First-principles data

Calculations on BaSr4Pd (C2/m, no. 12) with DFT (r2SCAN) yield a Drude plasma energy ħΩ_p of 1.78 eV, an rms electron group velocity at EF of 3.00 ×10⁵ m/s, a product of resistivity and mean free path of 50.7 ×10⁻¹⁶ Ω m², a minimum plasma energy ħω_p of 1.58 eV, a ħω_p (max) of 1.99 eV and a ρλ along the most favorable axis of 42.6 ×10⁻¹⁶ Ω m².

With DFT (r2SCAN), we obtain for Ni8RhIr2 (C2/m, no. 12) a Drude plasma energy ħΩ_p of 4.17 eV, an rms electron group velocity at EF of 2.75 ×10⁵ m/s, a product of resistivity and mean free path of 9.30 ×10⁻¹⁶ Ω m², a minimum plasma energy ħω_p of 3.90 eV, a ħω_p (max) of 4.33 eV and a ρλ along the most favorable axis of 8.07 ×10⁻¹⁶ Ω m².

With r²SCAN+rVV10, we obtain for Sr3Pt2Bi3 (Cmcm, no. 63) a Drude plasma energy ħΩ_p of 2.40 eV, an rms electron group velocity at EF of 4.28 ×10⁵ m/s, a product of resistivity and mean free path of 38.3 ×10⁻¹⁶ Ω m², a minimum plasma energy ħω_p of 1.91 eV, a ħω_p (max) of 3.00 eV and a ρλ along the most favorable axis of 25.5 ×10⁻¹⁶ Ω m².

Calculations on Nb4NiRu5 (C2/m, no. 12) with DFT (r2SCAN) yield a Drude plasma energy ħΩ_p of 2.91 eV, an rms electron group velocity at EF of 3.10 ×10⁵ m/s, a product of resistivity and mean free path of 20.3 ×10⁻¹⁶ Ω m², a minimum plasma energy ħω_p of 2.37 eV, a ħω_p (max) of 3.53 eV and a ρλ along the most favorable axis of 14.4 ×10⁻¹⁶ Ω m².